DFT results

Ti3ZrHf2N6 (C2/m), at a pressure of 6 GPa by HSEsol+SOC => density of states within about 0.4 eV of the Fermi level 0.299 states/eV per atom
Ti2Co3NiAl6 (I4mm) by PBEsol+SOC => density of states within about 0.4 eV of the Fermi level 0.646 states/eV per atom
ZrTi2Co6Ge3 (Immm) by LDA => density of states within about 0.4 eV of the Fermi level 0.764 states/eV per atom, spin polarisation near the Fermi level -13.63 %, largest spin moment on one atom 0.825 μB
PbMn3 (P4mm), constrained to the Mn3Sn lattice by HSE06 => density of states within about 0.4 eV of the Fermi level 0.391 states/eV per atom, largest spin moment on one atom 4.419 μB